DFT results

| Crystal | Space group | Method | Result |
|---|---|---|---|
| Ba2Sn | Pnma | HSE | computed minimum vertical gap between the valence and conduction bands 0.38 eV |
| LiAlF4 | C2/c | HSE | computed minimum vertical gap between the valence and conduction bands 9.80 eV; mass density 2.54 g/cm³ |
| CuIn5Te8 | C2 | r2SCAN+rVV10 | mass density 5.79 g/cm³; decomposition energy (negative if stable) -13 meV atom⁻¹; atomisation energy per atom 3.07 eV per atom |
| Ta2VS6 | Cm | r2SCAN+rVV10 | conduction band edge spin splitting 0.00 eV |